r2SCAN+U+rVV10 run on Fe2OsCl8 (P-1) finished: valence-band density-of-states effective mass = 8.6 mₑ, valence band effective density of states Nv at room temperature = 6.3e+20 per cm³, separation of the two highest valence bands in the VBM spin channel = 0.14 eV
r²SCAN run on monoclinic NaCl2F8 (C2/c) finished: electron effective mass for density of states calculations = 28 mₑ, 300 K effective density of conduction-band states NC = 3.7e+21 per cm³, valence-band density-of-states effective mass = 32 mₑ, valence band effective density of states Nv at room temperature = 4.5e+21 per cm³
r²SCAN run on tetragonal Ir4HfLa2Ge3 (P-4m2) finished: magnitude of the Hf quadrupole coupling constant = 685 MHz, highest Hf NQR frequency = 147 MHz
r2SCAN+rVV10 run on Ba4AuGa (P4/mmm) finished: EFG Vzz (Au) = 3.15 ×10²¹ V/m², η of the EFG at Au = 0.00, magnitude of the Au quadrupole coupling constant = 41.7 MHz, highest Au NQR frequency = 20.9 MHz, EFG Vzz (Ga) = -2.67 ×10²¹ V/m², magnitude of the Ga quadrupole coupling constant = 11.0 MHz
r²SCAN run on CoPt5 (Cmmm), neutral Pt vacancy, site 2c at 0.5 0 0.5, Pt-rich (remark: ends as Co on Pt's site beside a vacancy of Co) finished: ΔM_tot = -1.5 Bohr magnetons
r2SCAN+rVV10 run on rhombohedral Au3CuTe2 (R-3m) finished: magnitude of the Au quadrupole coupling constant = 564 MHz, highest Au NQR frequency = 285 MHz
r²SCAN run on orthorhombic AuCuYCa (Amm2) finished: magnitude of the Au quadrupole coupling constant = 220 MHz, highest Au NQR frequency = 110 MHz
r2SCAN + spin-orbit coupling run on cubic GaNiFeV (F-43m) finished: orbital moment of Fe for c-axis magnetisation = 0.027 Bohr magnetons, Fe orbital moment for magnetization along the a axis = 0.029 Bohr magnetons
r2SCAN+rVV10 run on (O2)RhF6 (P-1) finished: computed VBM–CBM gap = 0.00 eV
r2SCAN+rVV10 run on MgCu2 (Fd-3m) finished: C33 = 151 GPa, C44 = 50.1 GPa, C66 = 50.1 GPa; vs lab value: C44 42.3 GPa
r2SCAN with HSE06 band edges run on monoclinic ScVO8Se2 (P21/c), Sc(V) (remark: further charges may be stable) finished: (2−/3−) defect level below the bottom of the conduction band = 0.42 eV
r2SCAN+U+rVV10 shifted to the HSE06 gap run on LiFe2Br8 (P-1) finished: real part of the refractive index at 589 nm with the electric field 31° off the b axis = 1.93, refractive index at 589 nm at 23° to the c axis = 2.02, 589 nm refractive index along an indicatrix axis inclined at 27° to a = 2.46
r²SCAN run on hexagonal Al3Fe2Ti3 (P-62m) finished: Curie point = 410 K
r2SCAN with HSE06 band edges run on rutile tin dioxide, Si(Sn) finished: (+/0) defect level above the top of the valence band = 0.72 eV, (+/0) defect level below the bottom of the conduction band = 2.12 eV
r2SCAN + spin-orbit coupling run on FePd8Au2 (C2/m) finished: MAE per unit volume = 0.022 MJ/m³, magneto-crystalline anisotropy energy E_MCA = 0.023 meV per magnetic atom
r2SCAN shifted to the HSE06 gap run on monoclinic VNp2Na3N6 (C2/m) finished: direct absorption coefficient at 589 nm = 36 per μm
r2SCAN+rVV10 with HSE06 band edges run on Pnma SnS(100)/F-43m ScPdSb(110) heterojunction (remark: this method missed its lab check) finished: ΔEc (SnS relative to ScPdSb) = -0.21 eV
r2SCAN + spin-orbit coupling run on hexagonal Co6MnAs4 (P-6m2) finished: MAE per unit volume = 0.016 MJ/m³, magneto-crystalline anisotropy energy E_MCA = 0.0020 meV per magnetic atom
r2SCAN + spin-orbit coupling run on Mn2ZnC (R3m) finished: MAE per unit volume = 0.33 MJ/m³, magneto-crystalline anisotropy energy E_MCA = 0.048 meV per magnetic atom
r²SCAN run on MgAuAl4Ge2 (R-3m), 197Au Mössbauer spectrum finished: quadrupole splitting (QS) at the Au site = -0.38 mm/s, EFG Vzz (Au) = -3.62 ×10²¹ V/m², η of the EFG at Au = 0.00
r²SCAN run on hexagonal Sn2Ir3La (P6/mmm), 193Ir Mössbauer spectroscopy finished: quadrupole splitting (QS) at the Ir site = 1.33 mm/s, EFG Vzz (Ir) = 8.15 ×10²¹ V/m², η of the EFG at Ir = 0.61
r²SCAN run on hcp Au (P63/mmc) finished: EFG Vzz (Au) = 1.73 ×10²¹ V/m², η of the EFG at Au = 0.18, magnitude of the Au quadrupole coupling constant = 22.9 MHz, highest Au NQR frequency = 11.5 MHz
r²SCAN run on amorphous Ti0.9Y0.1O1.19N0.51–SiGe3 interface (remark: a learned potential made the glass; this method failed its lab check) finished: insulator mass density ρ = 3.817 g cm⁻³, electronic contribution to the insulator's dielectric constant = 6.034
r2SCAN+U run on In2CrVO6 (R3) finished: one-dimensional rms displacement of In atoms at 0 K = 0.033 Å, one-dimensional rms displacement of Cr atoms at 0 K = 0.036 Å, one-dimensional rms displacement of V atoms at 0 K = 0.037 Å, one-dimensional rms displacement of O atoms at 0 K = 0.053 Å
r2SCAN + spin-orbit coupling run on monoclinic Pt3Rh2Ni4 (C2/m) finished: orbital moment per Rh atom for M ∥ [1 0 −0.39] = 0.041 Bohr magnetons, μ_orb of Rh (spins ∥ b) = 0.058 Bohr magnetons
r2SCAN + spin-orbit coupling run on tetragonal Cu2Ni9Fe (P4/mmm) finished: MAE per unit volume = -0.24 MJ/m³, magneto-crystalline anisotropy energy E_MCA = -0.020 meV per magnetic atom
r²SCAN run on tetragonal ZnHfCa (P4/nmm) finished: Ca 3d PDOS at EF (states/eV/Ca atom) = 0.51, Hf 5d PDOS at EF (states/eV/Hf atom) = 0.90, Zn 3d PDOS at EF (states/eV/Zn atom) = 0.011
r²SCAN run on VNi6Ir2 (C2/m) finished: magnitude of the Ir quadrupole coupling constant = 186 MHz, highest Ir NQR frequency = 94.5 MHz
r2SCAN with HSE06 band edges run on TiSn9O20 (C2/m), interstitial Ti (remark: further charges may be stable) finished: (4+/3+) defect level below the bottom of the conduction band = 0.81 eV
HSE06 + spin-orbit coupling run on vacancy-ordered double perovskite Rb2PdBr6 (Fm-3m) finished: 600 K conductivity-to-relaxation-time ratio (undoped) = 9e-05 ×10¹⁸ per Ω m s, 900 K conductivity-to-relaxation-time ratio (undoped) = 0.0085 ×10¹⁸ per Ω m s
r2SCAN+rVV10 run on triclinic IrCu2Cl8 (P-1) finished: magnetic moment = 0.27 μ_B/atom
r²SCAN run on tetragonal InZnIr2Co2Ti2 (P-4m2) finished: magnitude of the Ir quadrupole coupling constant = 16.3 MHz, highest Ir NQR frequency = 9.00 MHz